low-density a-InGaZnO4 model with ρ = 5.53 g·cm⁻³, Ga atom (bonded to 4 O; 3.09 Å from the defect) at an O vacancy holding two H (charge 0; as two H on metals; the missing O was bonded to 3 In and 1 Ga; nearest metals Ga at 1.9 Å, In at 2.3 Å, In at 2.4 Å, In at 2.8 Å and In at 3.6 Å) | DFT (r2SCAN) (remark: not checked against measurements; a learned potential made the glass; includes a lasting rearrangement of the glass; with the core hole its sign may differ) | ΔEB(Ga 1s, initial state) with respect to the pristine-film Ga average: 0.09 eV | initial-state contribution to the Ga 1s binding energy shift, referenced to the same atom with no defect present: -0.06 eV